Rb in Im3̄m, #229 by r²SCAN + Boltzmann transport with electron-phonon scattering (remark: this method missed its lab check on Hall coefficients for a constant mean free path) → ordinary RH at 295 K (low-field limit, negative if electron-like) -5.90 ×10⁻¹⁰ m³/C, lattice-scattering-limited Hall mobility at 295 K 120 cm²/(V s)
Pt-Cd-Zn compound Pt₂CdZn in P4/mmm, #123, geometry optimized at the r²SCAN level by HSE06 + Boltzmann transport with a constant mean free path (remark: the same calculation in r2SCAN missed its lab check) → normal Hall coefficient at 295 K (low field along a, negative for n-type conduction) 0.142 ×10⁻¹⁰ m³/C, ordinary part of the weak-field Hall coefficient at 295 K for H//c (RH < 0 if electron-like) 3.57 ×10⁻¹⁰ m³/C, ordinary Hall coefficient R0 in the weak-field limit at 295 K, averaged over directions (negative for electron-like carriers) 1.28 ×10⁻¹⁰ m³/C
Y-Cu-In compound Y₂Cu₂In in P4/mbm, #127, geometry optimized at the r²SCAN level by r²SCAN + Boltzmann transport with a constant relaxation time (remark: this method missed its lab check on Hall coefficients for a constant mean free path) → normal Hall coefficient at 295 K (low field along a, negative for n-type conduction) 1.13 ×10⁻¹⁰ m³/C, ordinary part of the weak-field Hall coefficient at 295 K for H//c (RH < 0 if electron-like) 2.95 ×10⁻¹⁰ m³/C, ordinary Hall coefficient R0 in the weak-field limit at 295 K, averaged over directions (negative for electron-like carriers) 1.74 ×10⁻¹⁰ m³/C
C15 TaCr₂, geometry optimized at the r²SCAN level by PBEsol + Boltzmann transport with a constant relaxation time (remark: the same calculation in r2SCAN missed its lab check on Hall coefficients for a constant mean free path) → ordinary RH at 295 K (low-field limit, negative if electron-like) 2.51 ×10⁻¹⁰ m³/C
NiSbS in P2₁3, #198, geometry optimized at the r²SCAN level by HSE06 + Boltzmann transport with a constant mean free path (remark: the same calculation in r2SCAN missed its lab check; the mean Hall coefficient's sign depends on the scattering that is assumed; may not be converged) → ordinary RH at 295 K (low-field limit, negative if electron-like) 6.39 ×10⁻¹⁰ m³/C
zirconium nickel arsenide Zr₂NiAs₂ in P6₃/mmc, #194, geometry optimized at the r²SCAN level by PBEsol + Boltzmann transport with a constant mean free path (remark: the same calculation in r2SCAN missed its lab check) → normal Hall coefficient at 295 K (low field along a, negative for n-type conduction) -29.5 ×10⁻¹⁰ m³/C, ordinary part of the weak-field Hall coefficient at 295 K for H//c (RH < 0 if electron-like) -28.8 ×10⁻¹⁰ m³/C, ordinary Hall coefficient R0 in the weak-field limit at 295 K, averaged over directions (negative for electron-like carriers) -29.3 ×10⁻¹⁰ m³/C
titanium rhenium boride Ti₂ReB₂ in P4/mbm, #127, geometry optimized at the r²SCAN level by HSE06 + Boltzmann transport with a constant relaxation time (remark: the same calculation in r2SCAN missed its lab check on Hall coefficients for a constant mean free path; a component's sign depends on the scattering that is assumed; so anisotropic that a polycrystal's value can lie far from the mean) → normal Hall coefficient at 295 K (low field along a, negative for n-type conduction) 0.584 ×10⁻¹⁰ m³/C, ordinary part of the weak-field Hall coefficient at 295 K for H//c (RH < 0 if electron-like) 2.86 ×10⁻¹⁰ m³/C, ordinary Hall coefficient R0 in the weak-field limit at 295 K, averaged over directions (negative for electron-like carriers) 1.34 ×10⁻¹⁰ m³/C
Cu-Be compound CuBe₂ in Fd3̄m, #227, geometry optimized at the r²SCAN level by HSE06 + Boltzmann transport with a constant relaxation time (remark: the same calculation in r2SCAN missed its lab check on Hall coefficients for a constant mean free path; the mean Hall coefficient's sign depends on the scattering that is assumed) → ordinary RH at 295 K (low-field limit, negative if electron-like) -0.601 ×10⁻¹⁰ m³/C
molybdenum iridium boride Mo₂IrB₂ in Pnnm, #58, r2SCAN cell and atomic positions, with b > a > c by HSE06 + Boltzmann transport with a constant relaxation time (remark: the same calculation in r2SCAN missed its lab check on Hall coefficients for a constant mean free path; the mean Hall coefficient's sign depends on the scattering that is assumed) → normal Hall coefficient at 295 K (low field along a, negative for n-type conduction) -3.27 ×10⁻¹⁰ m³/C, low-field Hall coefficient R0 for H ∥ b at T = 295 K -4.88 ×10⁻¹⁰ m³/C, ordinary part of the weak-field Hall coefficient at 295 K for H//c (RH < 0 if electron-like) 2.22 ×10⁻¹⁰ m³/C, ordinary Hall coefficient R0 in the weak-field limit at 295 K, averaged over directions (negative for electron-like carriers) -1.98 ×10⁻¹⁰ m³/C
TiRh3 in Pm-3m by RPBE + Boltzmann transport with electron-phonon scattering (remark: the same calculation in r2SCAN missed its lab check on Hall coefficients for a constant mean free path) → ordinary RH at 295 K (low-field limit, negative if electron-like) 2.65 ×10⁻¹⁰ m³/C, lattice-scattering-limited Hall mobility at 295 K 19 cm²/(V s)
Ca-Pt-Cd compound Ca₂Pt₂Cd in Immm, #71, r2SCAN-optimized geometry with lattice parameters a < b < c by PBEsol + Boltzmann transport with a constant relaxation time (remark: the same calculation in r2SCAN missed its lab check on Hall coefficients for a constant mean free path) → normal Hall coefficient at 295 K (low field along a, negative for n-type conduction) -0.656 ×10⁻¹⁰ m³/C, low-field Hall coefficient R0 for H ∥ b at T = 295 K -1.32 ×10⁻¹⁰ m³/C, ordinary part of the weak-field Hall coefficient at 295 K for H//c (RH < 0 if electron-like) -0.708 ×10⁻¹⁰ m³/C, ordinary Hall coefficient R0 in the weak-field limit at 295 K, averaged over directions (negative for electron-like carriers) -0.896 ×10⁻¹⁰ m³/C
2H-CaGe₂, geometry optimized at the r²SCAN level by HSE06 + Boltzmann transport with a constant mean free path (remark: the same calculation in r2SCAN missed its lab check; the mean Hall coefficient's sign depends on the scattering that is assumed) → normal Hall coefficient at 295 K (low field along a, negative for n-type conduction) -76.2 ×10⁻¹⁰ m³/C, ordinary part of the weak-field Hall coefficient at 295 K for H//c (RH < 0 if electron-like) -72.6 ×10⁻¹⁰ m³/C, ordinary Hall coefficient R0 in the weak-field limit at 295 K, averaged over directions (negative for electron-like carriers) -75.0 ×10⁻¹⁰ m³/C
L21 Pd₂HfAl, geometry optimized at the r²SCAN level by PBEsol + Boltzmann transport with a constant relaxation time (remark: the same calculation in r2SCAN missed its lab check on Hall coefficients for a constant mean free path; the lattice has imaginary phonons at 295 K in one or more functionals) → ordinary RH at 295 K (low-field limit, negative if electron-like) 0.320 ×10⁻¹⁰ m³/C
CsCl-type LuIr, geometry optimized at the r²SCAN level by HSE06 + Boltzmann transport with a constant mean free path (remark: the same calculation in r2SCAN missed its lab check; the mean Hall coefficient's sign depends on the scattering that is assumed) → ordinary RH at 295 K (low-field limit, negative if electron-like) 2.27 ×10⁻¹⁰ m³/C
Y-Pd-Ga compound YPdGa in Pnma, #62, r2SCAN-optimized geometry with lattice parameters b < a < c by r²SCAN + Boltzmann transport with a constant relaxation time (remark: this method missed its lab check on Hall coefficients for a constant mean free path) → normal Hall coefficient at 295 K (low field along a, negative for n-type conduction) -1.24 ×10⁻¹⁰ m³/C, low-field Hall coefficient R0 for H ∥ b at T = 295 K -3.34 ×10⁻¹⁰ m³/C, ordinary part of the weak-field Hall coefficient at 295 K for H//c (RH < 0 if electron-like) -0.568 ×10⁻¹⁰ m³/C, ordinary Hall coefficient R0 in the weak-field limit at 295 K, averaged over directions (negative for electron-like carriers) -1.72 ×10⁻¹⁰ m³/C
hafnium iodide HfI₃ in P6₃/mcm, #193, geometry optimized at the r²SCAN level by PBEsol + Boltzmann transport with a constant relaxation time (remark: the same calculation in r2SCAN missed its lab check on Hall coefficients for a constant mean free path; without dispersion, so weakly bound layers or chains may lie too far apart; so anisotropic that a polycrystal's value can lie far from the mean) → normal Hall coefficient at 295 K (low field along a, negative for n-type conduction) -2.60 ×10⁻¹⁰ m³/C, ordinary part of the weak-field Hall coefficient at 295 K for H//c (RH < 0 if electron-like) -62.2 ×10⁻¹⁰ m³/C, ordinary Hall coefficient R0 in the weak-field limit at 295 K, averaged over directions (negative for electron-like carriers) -22.5 ×10⁻¹⁰ m³/C
Li-Mg-Au-Sn compound LiMgAuSn in F4̄3m, #216, geometry optimized at the r²SCAN level by r²SCAN + SOC + Boltzmann transport with a constant relaxation time (remark: the same calculation in r2SCAN missed its lab check on Hall coefficients for a constant mean free path; the lattice has imaginary phonons at 295 K in one or more functionals) → ordinary RH at 295 K (low-field limit, negative if electron-like) 10.2 ×10⁻¹⁰ m³/C
rhodium silicide Rh₅Si₃ in Pbam, #55, r2SCAN cell and atomic positions, with b > a > c by r²SCAN + Boltzmann transport with a constant mean free path (remark: this method missed its lab check) → normal Hall coefficient at 295 K (low field along a, negative for n-type conduction) 2.38 ×10⁻¹⁰ m³/C, low-field Hall coefficient R0 for H ∥ b at T = 295 K 2.83 ×10⁻¹⁰ m³/C, ordinary part of the weak-field Hall coefficient at 295 K for H//c (RH < 0 if electron-like) 0.136 ×10⁻¹⁰ m³/C, ordinary Hall coefficient R0 in the weak-field limit at 295 K, averaged over directions (negative for electron-like carriers) 1.78 ×10⁻¹⁰ m³/C
delafossite CoPtO₂ by PBEsol + Boltzmann transport with electron-phonon scattering (remark: the same calculation in r2SCAN missed its lab check on Hall coefficients for a constant mean free path; so anisotropic that a polycrystal's value can lie far from the mean; numerically unsure, as it hardly conducts in one direction; may not be converged; the functionals disagree on the Hall coefficient's sign) → normal Hall coefficient at 295 K (low field along a, negative for n-type conduction) 15.3 ×10⁻¹⁰ m³/C, ordinary part of the weak-field Hall coefficient at 295 K for H//c (RH < 0 if electron-like) -1.25 ×10⁻¹⁰ m³/C, ordinary Hall coefficient R0 in the weak-field limit at 295 K, averaged over directions (negative for electron-like carriers) 9.79 ×10⁻¹⁰ m³/C
CdI2-type TiTe₂, geometry optimized at the r²SCAN level by LAK + Boltzmann transport with a constant relaxation time (remark: the same calculation in r2SCAN missed its lab check on Hall coefficients for a constant mean free path; without dispersion, so weakly bound layers or chains may lie too far apart; the lattice has imaginary phonons at 295 K in one or more functionals; the mean Hall coefficient's sign depends on the scattering that is assumed; so anisotropic that a polycrystal's value can lie far from the mean) → normal Hall coefficient at 295 K (low field along a, negative for n-type conduction) -22.4 ×10⁻¹⁰ m³/C, ordinary part of the weak-field Hall coefficient at 295 K for H//c (RH < 0 if electron-like) 22.2 ×10⁻¹⁰ m³/C, ordinary Hall coefficient R0 in the weak-field limit at 295 K, averaged over directions (negative for electron-like carriers) -7.51 ×10⁻¹⁰ m³/C
SrNi3Ge2 in P63/mmc, r2SCAN structure by PBEsol + Boltzmann transport with a constant mean free path (remark: the same calculation in r2SCAN missed its lab check; so anisotropic that a polycrystal's value can lie far from the mean) → normal Hall coefficient at 295 K (low field along a, negative for n-type conduction) 4.43 ×10⁻¹⁰ m³/C, ordinary part of the weak-field Hall coefficient at 295 K for H//c (RH < 0 if electron-like) 0.364 ×10⁻¹⁰ m³/C, ordinary Hall coefficient R0 in the weak-field limit at 295 K, averaged over directions (negative for electron-like carriers) 3.08 ×10⁻¹⁰ m³/C
BaAg2Ge2 in I4/mmm, r2SCAN structure by r²SCAN + SOC + Boltzmann transport with a constant mean free path (remark: the same calculation in r2SCAN missed its lab check) → normal Hall coefficient at 295 K (low field along a, negative for n-type conduction) 0.549 ×10⁻¹⁰ m³/C, ordinary part of the weak-field Hall coefficient at 295 K for H//c (RH < 0 if electron-like) -0.125 ×10⁻¹⁰ m³/C, ordinary Hall coefficient R0 in the weak-field limit at 295 K, averaged over directions (negative for electron-like carriers) 0.325 ×10⁻¹⁰ m³/C
L12 NbRh₃, geometry optimized at the r²SCAN level by HSE06 + Boltzmann transport with a constant mean free path (remark: the same calculation in r2SCAN missed its lab check) → ordinary RH at 295 K (low-field limit, negative if electron-like) 1.10 ×10⁻¹⁰ m³/C
molybdenum arsenide MoAs₂ in C2/m, #12, r2SCAN-relaxed structure, b < c < a by PBEsol + Boltzmann transport with a constant relaxation time (remark: the same calculation in r2SCAN missed its lab check on Hall coefficients for a constant mean free path; a component's sign depends on the scattering that is assumed; so anisotropic that a polycrystal's value can lie far from the mean) → ordinary Hall coefficient R0 in the weak-field limit at 295 K, averaged over directions (negative for electron-like carriers) -1.29 ×10⁻¹⁰ m³/C
hexagonal BaTiS3 in P63/mmc, r2SCAN structure by PBEsol + Boltzmann transport with a constant mean free path (remark: the same calculation in r2SCAN missed its lab check; its Fermi surface is small, so slight doping could change this greatly; it has a gap, or nearly one, in some functional, so may be no metal; a component's sign depends on the scattering that is assumed; may not be converged) → normal Hall coefficient at 295 K (low field along a, negative for n-type conduction) -70.5 ×10⁻¹⁰ m³/C, ordinary part of the weak-field Hall coefficient at 295 K for H//c (RH < 0 if electron-like) 128 ×10⁻¹⁰ m³/C, ordinary Hall coefficient R0 in the weak-field limit at 295 K, averaged over directions (negative for electron-like carriers) -4.19 ×10⁻¹⁰ m³/C
ZrOs2 in P63/mmc, r2SCAN structure by r²SCAN + SOC + Boltzmann transport with a constant relaxation time (remark: the same calculation in r2SCAN missed its lab check on Hall coefficients for a constant mean free path) → normal Hall coefficient at 295 K (low field along a, negative for n-type conduction) 0.894 ×10⁻¹⁰ m³/C, ordinary part of the weak-field Hall coefficient at 295 K for H//c (RH < 0 if electron-like) -4.38 ×10⁻¹⁰ m³/C, ordinary Hall coefficient R0 in the weak-field limit at 295 K, averaged over directions (negative for electron-like carriers) -0.865 ×10⁻¹⁰ m³/C
LaIr2Ge2 in P4/nmm, r2SCAN structure by PBEsol + Boltzmann transport with a constant relaxation time (remark: the same calculation in r2SCAN missed its lab check on Hall coefficients for a constant mean free path; a component's sign depends on the scattering that is assumed; so anisotropic that a polycrystal's value can lie far from the mean) → normal Hall coefficient at 295 K (low field along a, negative for n-type conduction) 5.28 ×10⁻¹⁰ m³/C, ordinary part of the weak-field Hall coefficient at 295 K for H//c (RH < 0 if electron-like) 0.037 ×10⁻¹⁰ m³/C, ordinary Hall coefficient R0 in the weak-field limit at 295 K, averaged over directions (negative for electron-like carriers) 3.53 ×10⁻¹⁰ m³/C
La3Ga in Pm-3m by RPBE + Boltzmann transport with electron-phonon scattering (remark: the same calculation in r2SCAN missed its lab check on Hall coefficients for a constant mean free path; the lattice has imaginary phonons at 295 K in one or more functionals; the mean free path is too short for Boltzmann transport to be reliable; the phonons aren't converged) → ordinary RH at 295 K (low-field limit, negative if electron-like) -1.08 ×10⁻¹⁰ m³/C, lattice-scattering-limited Hall mobility at 295 K 0.65 cm²/(V s)
Chevrel phase LiMo6Se8 in R-3, r2SCAN structure by r²SCAN + Boltzmann transport with a constant mean free path (remark: this method missed its lab check; the mean Hall coefficient's sign depends on the scattering that is assumed; the bands' parts of the mean Hall coefficient nearly cancel, so unequal scattering could change even its sign) → normal Hall coefficient at 295 K (low field along a, negative for n-type conduction) 2.50 ×10⁻¹⁰ m³/C, ordinary part of the weak-field Hall coefficient at 295 K for H//c (RH < 0 if electron-like) -3.11 ×10⁻¹⁰ m³/C, ordinary Hall coefficient R0 in the weak-field limit at 295 K, averaged over directions (negative for electron-like carriers) 0.630 ×10⁻¹⁰ m³/C
palladium selenide PdSe in P4₂/m, #84, geometry optimized at the r²SCAN level by PBEsol + Boltzmann transport with a constant relaxation time (remark: the same calculation in r2SCAN missed its lab check on Hall coefficients for a constant mean free path; its Fermi surface is small, so slight doping could change this greatly; it has a gap, or nearly one, in some functional, so may be no metal) → normal Hall coefficient at 295 K (low field along a, negative for n-type conduction) -260 ×10⁻¹⁰ m³/C, ordinary part of the weak-field Hall coefficient at 295 K for H//c (RH < 0 if electron-like) -291 ×10⁻¹⁰ m³/C, ordinary Hall coefficient R0 in the weak-field limit at 295 K, averaged over directions (negative for electron-like carriers) -270 ×10⁻¹⁰ m³/C
hafnium vanadium hydride HfV₂H₄ in I4₁/a, #88, geometry optimized at the r²SCAN level by HSE06 + Boltzmann transport with a constant relaxation time (remark: the same calculation in r2SCAN missed its lab check on Hall coefficients for a constant mean free path) → normal Hall coefficient at 295 K (low field along a, negative for n-type conduction) -0.870 ×10⁻¹⁰ m³/C, ordinary part of the weak-field Hall coefficient at 295 K for H//c (RH < 0 if electron-like) -1.83 ×10⁻¹⁰ m³/C, ordinary Hall coefficient R0 in the weak-field limit at 295 K, averaged over directions (negative for electron-like carriers) -1.19 ×10⁻¹⁰ m³/C
Ti2GaN in P63/mmc, r2SCAN structure by PBEsol + Boltzmann transport with a constant relaxation time (remark: the same calculation in r2SCAN missed its lab check on Hall coefficients for a constant mean free path) → normal Hall coefficient at 295 K (low field along a, negative for n-type conduction) -6.46 ×10⁻¹⁰ m³/C, ordinary part of the weak-field Hall coefficient at 295 K for H//c (RH < 0 if electron-like) -5.27 ×10⁻¹⁰ m³/C, ordinary Hall coefficient R0 in the weak-field limit at 295 K, averaged over directions (negative for electron-like carriers) -6.06 ×10⁻¹⁰ m³/C